## amorphous Al0.7Sr0.3O1.35 on 4H-SiC
dielectric-dependent PBE0 results
remark: a learned potential made the glass
calculated dielectric film band gap (Eg): 6.607 eV

## YSe in contact with Si(100)
r2SCAN results
specific interfacial energy: 0.46 J m-2

## amorphous TaYO4/Si heterojunction
dielectric-dependent PBE0 results
remark: a learned potential made the glass; this method failed its lab check
calculated dielectric film band gap (Eg): 5.928 eV

## 1L-MoSe2/Ru(0001) interface
r²SCAN+rVV10 results
unrelaxed work of adhesion: 1.489 J m-2
interlayer distance: 2.401 Å
contact work function: 5.070 eV
ΔE_vac on adding the sheet: -0.492 eV

## Ag(001)/baryte-type BaSO4(001) stack
r²SCAN+rVV10 results
interfacial distance: 2.33 Å

## YSn3 in contact with BeTe(110)
r²SCAN with HSE06 band edges results
remark: this method failed its lab check
Schottky barrier height for electrons: 1.53 eV
Schottky barrier height for holes: 0.88 eV

## Y2C in contact with ZnO(0001)
r2SCAN results
specific interfacial energy: -7.80 J m-2

## trigonal AlPO4(0001) on α-SeO2(100)
r²SCAN+rVV10 results
interfacial work of separation: 0.55 J m-2
minimum distance across the interface d_min: 1.80 Å
interface dipole: 1.46 eV

## ErSi in contact with Ge(110)
r²SCAN with HSE06 band edges results
remark: 4f levels left out
Schottky barrier height for electrons: 0.44 eV
Schottky barrier height for holes: 0.22 eV

## Ge/Si1−xGex (x = 0.03125) interface, coherently strained to (110)-oriented Si0.25Ge0.75
HSE06 with spin–orbit coupling results
conduction band offset (Si0.96875Ge0.03125 relative to Ge): -0.412 eV
valence band offset (Ge relative to Si0.96875Ge0.03125): 0.664 eV
calculated band gap of Ge: 0.646 eV
calculated band gap of Si0.96875Ge0.03125: 0.897 eV

## B2 NdZn(100)/3R-CuCrO2(1-102) interface
r²SCAN+rVV10 with HSE06 band edges results
remark: this method failed a lab check: a barrier's change between two metals on one substrate; 4f levels left out
Schottky barrier height for electrons: 1.64 eV
Schottky barrier height for holes: 1.62 eV

## In0.9375Ga0.0625As0.75P0.25/InxGa1−xAs (x = 0.375) interface, coherently strained to (001)-oriented InP
HSE06 with spin–orbit coupling results
conduction band offset (In0.375Ga0.625As relative to In0.9375Ga0.0625As0.75P0.25): 0.053 eV
valence band offset (In0.9375Ga0.0625As0.75P0.25 relative to In0.375Ga0.625As): -0.041 eV
calculated band gap of In0.9375Ga0.0625As0.75P0.25: 0.590 eV
calculated band gap of In0.375Ga0.625As: 0.602 eV

## hexagonal Hf(10-10) on 6H SiC(10-10)
r²SCAN+rVV10 results
minimum distance across the interface d_min: 2.20 Å
interface dipole: -1.09 eV

## orthorhombic Fe3Al2Si4(001) on orthorhombic AlGaN2(010) [wurtzite (10-10)]
r²SCAN+rVV10 results
minimum distance across the interface d_min: 1.88 Å
interface dipole: -0.54 eV

## monoclinic BiS2(10-1)/orthorhombic SrHfO3(010)
r²SCAN+rVV10 with HSE06 band edges results
valence band offset (BiS2 relative to SrHfO3): 1.96 eV

## tetragonal Ba2SnO4(001)/orthorhombic PrScO3(101)
r²SCAN+rVV10 with HSE06 band edges results
remark: 4f levels left out
valence band offset (Ba2SnO4 relative to PrScO3): -0.03 eV
conduction band offset (Ba2SnO4 relative to PrScO3): -1.68 eV